{"formula": "ZrSe3 (zirconium triselenide)", "sg": "P2_1/m, #11", "case": "under biaxial strain of +1% in the (001) plane", "xc": "r2SCAN-L", "median optical transition energy [eV]": 4.048}
{"formula": "cubic strontium titanate", "case": "+3% [001]/[110] shear strain", "xc": "HSE06+BSE", "median optical transition energy [eV]": 5.865}